Calculated properties

niobium sulfide (Nb₂S₃) (space group P6₃/mmc) was studied in r2SCAN meta-GGA, where its mass density equals 5.05 g/cm3, its formation energy with respect to competing phases equals 49 meV per atom, its atomization energy per atom equals 5.64 eV/atom and its electronic density of states at the Fermi level N(E_F) equals 0.27 per eV per atom. In the lab, Nb2S3 (phase not stated) shows a density of 5.9 g/cm³ (pycnometry).
Mg15BeO16 (space group P42/mmc) was studied in r2SCAN0, where its mass density equals 3.55 g/cm3 and its formation energy with respect to competing phases equals 790 meV per atom.